r²SCAN-D4//ωB97X-D3(BJ) run on gaseous Y(MeCp)3, name: tris(methylcyclopentadienyl)yttrium (remark: not checked against measurements) finished: ionization energy without geometry relaxation = 6.57 eV, first adiabatic ionization energy = 6.51 eV
ωB97M-V//ωB97X-D3(BJ) run on gaseous COBr2, name: carbonyl bromide finished: ionization energy without geometry relaxation = 11.02 eV